Crystal & Space group & Theory & ħΩ_p [eV] & Root mean square electron velocity on the Fermi surface [×10⁶ m/s] & Logarithmic average phonon frequency ω$_{log}$ [meV] & λ-weighted rms phonon frequency √⟨ω²⟩ [meV] & Product λ⟨ω²⟩ of electron-phonon coupling strength and mean-square phonon energy [meV²] & Phonon energy at 50% of the integrated e-ph coupling strength λ [meV] \\
\hline
orthorhombic Al$_{2}$Sr$_{3}$Ge$_{2}$ & Immm & r²SCAN & 2.3 & 0.47 & 16 & 19 & 110 & 16 \\